Computed values

c-Si, interstitial aluminum atom by DD-RSH-CAM (remark: a charge may not be stable; a lower state may be missing; this method missed its lab check) => transition level above valence band (+2/+1) 0.13 eV, transition level below conduction band (+2/+1) 0.96 eV; vs experimental value: Si (Fd-3m): defect level above the valence band 0.17 eV (for Al, interstitial Al, tetrahedral site, double donor (+/++), approximate, DLTS and EPR)